Simulation summary

HfTe5 in Cmcm, V substituting for Hf, 1 in 6 by rVV10 -> lattice parameter a 4.037 angstrom, lattice parameter b 14.68 angstrom, lattice constant c 13.84 angstrom, average distance from the dopant site to its 8 nearest neighbors 2.897 angstrom, relative change in volume per atom -0.952 %
InAlBP3 in P3m1, As substituting for P (next to 1 B), 1 in 27 by LDA (remark: doubtful: it includes the strain energy of another functional's geometry) -> substitution energy E_sub 0.58 eV
CoPt3 in Pm-3m, (111) surface, 11.1 Å film by vdW-DF-cx+SOC (remark: doubtful: it includes the strain energy of another functional's geometry) -> specific surface energy 2.14 J/m^2
monoclinic Sn4PtS3Se7 in Cm by rVV10 -> Hill-averaged shear modulus GH 19.01 GPa, Young's modulus E in the Hill approximation 48.67 GPa, ν (Hill average) 0.280
tetragonal MgY2Rh in P4/mmm, Ca substitutional on Mg (Ca_Mg), 1 out of 8 by r2SCAN -> density of states within about 0.4 eV of the Fermi energy 0.722 states/eV per atom
rhombohedral Ru6Pt in R-3m by SevenNet-l3i5 (machine-learned potential) -> formation energy from the elements 0.09 eV atom⁻¹
tetragonal YbNi4P2 in P42/mnm by HSE06 (remark: doubtful: it includes the strain energy of another functional's geometry) -> formation energy from the elements -0.70 eV atom⁻¹
cubic Fe6GaGe in Fm-3m by vdW-DF-cx -> calculated E_gap 0.00 eV
Ag3Ga2, film with its surfaces parallel to the (0001) planes, ~11 Å thick, outermost Ga replaced by Al by HSE06 (remark: doubtful: the cells may differ in a second way, such as a distortion that only some of them made, so their differences needn't come from the stated change) -> density of states within about 0.2 eV of the Fermi energy 0.238 states/eV per atom
arsenopyrite-type rhodium diphosphide, (100) surface plane, thickness t = 15.8 Å by optB88-vdW -> CBM depth below vacuum 5.28 eV
hexagonal Sc4C2SSe in P-6m2, (11-20) surface plane, thickness t = 5.2 Å by HSE06 -> CBM depth below vacuum 3.21 eV
rhombohedral CuO2Br in R-3m by PBEsol -> density of states within about 0.2 eV of the Fermi energy 0.672 states/eV per atom, mean carrier speed at the Fermi energy 2.968 10⁵ m/s, spin polarization near EF -7.09 %, largest on-site spin moment 0.263 μB
monoclinic LaPd2F8 in C2/m, Ag substitutional on Pd (Ag_Pd), 1 out of 6 by mBEEF (remark: doubtful: a missing or small moment may come from starting with too little spin, or none) -> density of states within about 0.4 eV of the Fermi energy 0.254 states/eV per atom
tetragonal AuAlS2 in P42/m, neutral vacant Al site (Va_Al), calculated in a cell of 32 atoms by mTASK -> net magnetic moment of the simulation cell (spin only) 2.999 μB, largest on-site spin moment 0.388 μB
trigonal GeSi3 in P3m1 by TPSSh -> calculated largest energy gap near the Fermi level 0.923 eV, calculated energy separation between the highest filled and lowest empty states 0.923 eV
trigonal Au3In4Sb2 in P3m1, Ni substitutional on Au (Ni_Au) (next to 7 In and 1 Sb), 1 out of 12 by LDA -> density of states within about 0.4 eV of the Fermi energy 0.361 states/eV per atom
tetragonal CaAu2GaAl in I-4m2, (100) surface plane, thickness t = 4.1 Å by PBEsol -> density of states within about 0.2 eV of the Fermi energy 0.945 states/eV per atom
tetragonal Mg5IrPd4 in P4/mmm, (110) surface plane, thickness t = 9.0 Å by HSE06 -> calculated E_gap 0.00 eV
tetragonal Cd3Se2Te in I-4m2 by HSE06 -> lattice parameter a 4.451 angstrom, lattice constant c 18.78 angstrom
tetragonal Sc4TiIn5 in P4/mmm, (110) surface plane, thickness t = 6.6 Å by HISS -> density of states within about 0.2 eV of the Fermi energy 0.560 states/eV per atom, spin polarization near EF -13.25 %, largest on-site spin moment 1.660 μB
trigonal Ba5V5O14 in P-3m1, Mo substitutional on vanadium (Mo_V) (site 2 of 3), 1 out of 5 by LDA (remark: doubtful: it includes the strain energy of another functional's geometry) -> substitution energy E_sub 1.90 eV
monoclinic In3Al5PAs7 in Pm, neutral vacant Al site (Va_Al) (site 2 of 5), 32-atom cell, chemical potentials of the pure elements by PET-OMat-S+D3(BJ) (machine-learned potential) -> ΔEf 3.59 eV
orthorhombic TiMo3Se8 in Pmm2, neutral antisite Ti on the Mo sublattice (Ti_Mo) (site 3 of 3), calculated in a cell of 48 atoms by rVV10 -> density of states within about 0.4 eV of the Fermi energy 0.521 states/eV per atom
V18CuNi2P3 in P3 by PBEsol -> average volume per atom 12.2 Å³/atom
Zr2NbCN2 in P-3m1, (10-10) surface, 11.1 Å film by PBEsol -> electron work function 3.39 eV
tetragonal Rh3Ga in I4/mmm, (100) surface plane, thickness t = 5.7 Å by LDA -> electron work function 5.25 eV
monoclinic Ru3Co2Al5 in P2/m by PBEsol -> average volume per atom 12.5 Å³/atom
monoclinic UCu2P2O10 in C2/m, N substitutional on O (N_O) (site 4 of 4), 1 out of 20 by HSE06 -> calculated energy separation between the highest filled and lowest empty states 2.714 eV, net magnetic moment of the simulation cell (spin only) 1 μB, largest on-site spin moment 0.779 μB
rhombohedral HgGa4P4Se in R3m, (11-20) surface plane, thickness t = 7.8 Å by HISS+SOC -> CBM depth below vacuum 3.80 eV
Zr3TiAs4 in P3m1, neutral As vacancy (site 1 of 4), 32-atom cell by PBEsol -> density of states within about 0.4 eV of the Fermi energy 0.460 states/eV per atom
tetragonal ScW in P4/nmm, (001) surface plane, thickness t = 22.5 Å by PBEsol -> calculated E_gap 0.00 eV
monoclinic SnGeTe2S2 in C2 by MS1 -> average volume per atom 33.8 Å³/atom